Simulation summary

compound; system; method; remark; lowest-energy removal cost among the sites examined, any ligands taken off the surface [eV]
bare tetragonal SrTiO3(001), SrO-ended, after 5.0 O per nm² were each replaced by 2 Br; removal of one surface atom as TiBr4(g), 1.21 nm² cell; RPBE//r2SCAN+rVV10; "not checked against measurements; a rebuilt layer, which a real surface needn't reach; an upper bound"; 4.22
OH-terminated a-HfO2 (6.7 OH/nm² before exposure) after taking up 1.7 HCl/nm²; removal of one surface atom as H2O(g), 1.20 nm² cell; rev-vdW-DF2//r2SCAN+rVV10; "not checked against measurements; a rebuilt layer, which a real surface needn't reach; an upper bound; one patch of a glass that a learned potential made"; 1.50
rearranged fluorinated wurtzite ZnO(10-10) with surface F, after HF adsorption to a coverage of 0.7 nm⁻²; removal of one surface atom as ZnF2(g), 1.34 nm² cell; RPBE//r2SCAN+rVV10; "not checked against measurements; a rebuilt layer, which a real surface needn't reach; an upper bound"; 2.40
monolayer H-terminated Ge(111) (one H per top Ge atom) after uptake of a further 1.6 H atoms per nm²; removal of one surface atom as GeH2(g), 1.25 nm² cell; rev-vdW-DF2//r2SCAN+rVV10; "not checked against measurements; a rebuilt layer, which a real surface needn't reach; an upper bound"; 2.93